When Zn_Ga point defect in suspended monolayer GaSe is calculated with r2SCAN+rVV10, the charge state with the lowest formation energy at midgap E_F is -1 e. We ran LAK + Boltzmann transport with a constant mean free path on LaRh3Si2 (No. 74) (after r2SCAN structural relaxation, unit cell with c < a < b) (remark: the same calculation in r2SCAN missed its lab check; so anisotropic that a polycrystal's value can lie far from the mean) and found that its 295 K Hall concentration (unsigned, from the mean Hall coefficient) is 0.290 ×10²² cm⁻³ and its Hall mobility at 295 K normalized to a 1 nm mean free path is 5.28 cm²/(V s).